DFT results

Within RPBE ΔSCF on r2SCAN+rVV10 geometries, a surface W atom (bonded to 10 W, and to Cl of the adsorbate; level with the adsorbate-free surface's top heavy atom; one of 2 alike) beside the adsorbed product of the step TiCl4 → TiCl3* + Cl* on W(110) (clean surface) (coverage = 0.88/nm2) (remark: its lab check passed, but had no case like this; the product may have lower forms) is found to have a binding energy of the W 4f7/2 photoemission line (zero at the Fermi level, calibrated using one measured line) of 31.24 eV and a W 4f7/2 binding energy shift relative to the substrate peak of -0.15 eV.